Calculated properties

formula	space group	system	functional	remark	Δγ per 1% of sites (dilute random solution estimate) [mJ/m²]
cubic Ag	Fm$\bar{3}$m, No. 225	substitutional Si solute on the Ag site at a coherent (111) twin boundary	r2SCAN (VASP)	this method missed its lab check	-1.0
cubic Au	Fm$\bar{3}$m, No. 225	substitutional Hf solute on the Au site at a coherent (111) twin boundary	r2SCAN (VASP)	this method missed its lab check	0.9